Simulation summary

Crystal  Space group  Theory  Result
CuLi<sub>2</sub>P<sub>2</sub>O<sub>7</sub>  C2/c  r2SCAN+U  P–O nearest-neighbor distance 1.49 Å; Li–O nearest-neighbor distance 1.89 Å; Cu–O nearest-neighbor distance 1.93 Å
Cu2Fe2Br7  C2/c  r2SCAN+U+rVV10  magnetic moment per atom 0.00 μB per atom